First-principles data

compound	case	theory	length of the Sn-Cl bond being cleaved [angstrom]	Mayer bond order of the scissile tin–chlorine bond	length of the breaking Si–Si bond [angstrom]	Mayer bond order for the silicon–silicon bond being cleaved	length of the developing tin–silicon bond [angstrom]	forming-bond Sn-Si Mayer BO
first-order saddle point along the gas-phase silylation pathway from SnCl₂ + Si₂Cl₆ to Sn(SiCl₃)Cl + SiCl₄	singlet path	ωB97X-D3(BJ)	2.87	0.28	2.68	0.55	3.04	0.24